1. rs-Al0.75Sc0.25N with 8.33 cation% Zn and 8.33 cation% Zr, fully relaxed, single Al28Sc12Zr4Zn4N48 SQS: HSE06 on r²SCAN+rVV10 geometries (remark: the same calculation in r2SCAN+rVV10 missed its lab check) E − Ewz 120.6 meV per formula unit
2. gas-phase abstraction reaction of CrO2Cl2 with CH3 to give CrO2Cl and CH3Cl: r²SCAN-D4//ωB97X-D3(BJ) (remark: the same calculation in ωB97M-V missed its lab check on transition metals' reaction enthalpies) enthalpy of reaction at 298 K -7.2 kJ mol⁻¹